With transition-state theory on r²SCAN+rVV10, we obtain for the reaction Ru(C6H6)(chd) → Ru(chd)* + C6H6* (Ru(C6H6)(chd) = (benzene)(1,3-cyclohexadiene)ruthenium) at a full inhibitor layer of acetic acid (bound by AcOH → C2H3O2* + ½ H2; 7.6 per nm²) on bare (0001) face of ruthenium (A = 1.57 nm², P = 10 Pa) (remark: not checked against measurements; a structure isn't fully relaxed; a surface atom is drawn up, over an unknown barrier; from a constrained structure, not a true saddle; the top may be a constrained point on the way into the layer; with estimated vibrations) a log₁₀ of the Arrhenius prefactor for the surface reaction starting from the adsorbed state, in s⁻¹, at 250 °C of 12.9 and a log10 of the rate constant from the adsorbed state in s⁻¹ at 250 °C of -44.9.